Calculated properties

Calculations on an O vacancy with added F near the interface of HfO2 on Si(001) (2.7 Å into the amorphous HfO2 from interface 1, the upper (001) face of Si against HfO2) with HSE (remark: one site in one model; a nearby site is lower; a lower state of another sort isn't counted; a lower structure may be missing; not checked against measurements) yield a binding energy of F relative to an interstitial F 6.0 Å into the amorphous HfO2, E_F at the valence-band maximum of Si (positive = bound) of 1.63 eV, a F dissociation energy to an interstitial site 6.0 Å into a-HfO2, E_F at the silicon midgap (positive if bound) of 1.63 eV and a F binding energy (positive if bound) relative to interstitial F 6.0 Å into amorphous HfO2, Fermi level at the CBM of Si of 1.63 eV.